At the r2SCAN level, substitutional arsenic on the sulfur site in Al2SSe2 [I4_1md] (1 in 6) shows a ΔE_sub of 2.38 eV.

At the MS0 level, substitutional gallium on the platinum site (site 3 of 3) in AuPt5 [P4/mmm] (1 in 20) (remark: doubtful: it includes the strain energy of another functional's geometry) shows a ΔE_sub of -1.93 eV.

At the HSE06 level, substitutional indium on the zinc site in ZnRhHfSc [P4mm] (1 in 8) (remark: doubtful: the cells may differ in a second way, such as a distortion that only some of them made, so their differences needn't come from the stated change) shows a ΔE_sub of -0.06 eV.

At the PBEsol level, substitutional mercury on the indium site (16-fold site) in Al7In6 [R-3m] (1 in 24) (remark: doubtful) shows a ΔE_sub of 0.14 eV.

According to r2SCAN, substitutional iodine on the selenium site (next to 4 Mg) in ordered Mg0.4Hg0.2Zn0.4Se [I-4m2] (1 in 25) has a ΔE_sub of 1.79 eV.

According to r2SCAN, Y substituting for La in LaPdZn [P31m] (1 in 9) has a ΔE_sub of -0.10 eV.

According to HSE06, substitutional tin on the chromium site in PbCr2Tl2O8 [R-3m] (1 in 4) has a ΔE_sub of 4.50 eV.

According to PET-OMAD-S (machine-learned potential), substitutional hafnium on the scandium site (site 1 of 2) in Sc4CaSe5 [C2/m] (1 in 12) has a ΔE_sub of 1.63 eV.